{"formula": "rutile SnO2", "sg": "P42/mnm", "case": "F on O's site next to In on Sn's site, charge +1, spin 1/2, about Cs symmetry, nucleus: Sn with 6 O at 2.04 to 2.09 Å, 4.79 Å from the atom with the most spin, mean of 2 alike", "xc": "r²SCAN on HSE06 geometries", "remark": "the isotropic part lacks core polarization", "isotropic component of the tin-119 hyperfine tensor [MHz]": 28.6, "anisotropic ¹¹⁹Sn hyperfine coupling constant b (A∥ = a + 2b) [MHz]": -0.47}